Within DFT (r2SCAN), the (011) surface plane of orthorhombic Y4PtGa3 in #44 (Ga-terminated, with Ga, Y and Ga beneath and, on the other side, Y-terminated, with Pt beneath) is found to have an averaged surface energy E_surf of 1.49 J m-2 and an isotropic part of the mean tensile surface stress of 0.1 N/m.
A random solid solution of Sc0.246Y0.754N in #225 was studied in hybrid DFT (HSE06), where its calculated VBM–CBM gap equals 1.08 eV.
Within r2SCAN with HSE06 band edges, F on O's site in α-Zn2V2O7 in C2/c (site 8f at 0.22 0.42 0.11, in the growth that favours it most) is found to have a formation energy ΔE_f with the Fermi level at the center of the bandgap of -0.02 eV.
Within r2SCAN+rVV10 with HSE06 band edges, a vacant Al site in rhombohedral CdAlSbTe in #160 (remark: further charges may be stable) is found to have an emission FWHM at 300 K for hole capture in charge state -3 of 0.22 eV.